Computed values

* Ca<sub>6</sub>SeTe<sub>5</sub> [C2/m, monoclinic]: hybrid DFT (HSE06) shortest nearest-neighbor distance 3.055 Å
* MnNiAl<sub>2</sub> [P4/mmm, tetragonal]: HISS DOS within ~0.4 eV of E<sub>F</sub> 0.260 states/eV per atom, spin polarisation near the Fermi level -6.68 %, maximum atom-resolved spin moment 3.568 μB
* Ta<sub>2</sub>Se<sub>3</sub> [P2<sub>1</sub>/m, monoclinic], (110)-oriented surface, 8.9 Å film: GAM (remark: doubtful: it includes the strain energy of another functional's geometry) surface energy γ 0.83 J/m2
* Hf<sub>2</sub>Nb<sub>3</sub>C<sub>2</sub>N<sub>3</sub> [C2/m, monoclinic], (100)-oriented surface, 9.2 Å film: DFT (r2SCAN) electron work function 4.49 eV